Calculated properties

## clean W(110), reaction [S]* + Mo(NtBu)2(NMe2)2 → NMe2* + [S]Mo(NtBu)2(NMe2)* (Mo(NtBu)2(NMe2)2 = bis(tert-butylimido)bis(dimethylamido)molybdenum) at a full inhibitor layer of butanethiol (bound by BuSH → C4H9* + S* + ½ H2; 2.7 per nm²), 1.48 nm² cell
r²SCAN+rVV10 results
remark: an unconfirmed saddle
Bader charge on the reacting W atom in the transition state: 0.59 e
Bader charge on the reacting S atom in the transition state: -1.02 e
Bader charge on the reacting Mo atom in the transition state: 2.12 e
Bader charge on the reacting N atom in the transition state: -1.15 e